Calculated properties

monoclinic Hg<sub>3</sub>TeSe<sub>2</sub> (Cc), electron transport by HSE06 + spin-orbit coupling → thermoelectric power at room temperature and a carrier density of 1e+18 cm⁻³ -85 uV/K, thermoelectric power at room temperature and a carrier density of 1e+19 cm⁻³ -47 uV/K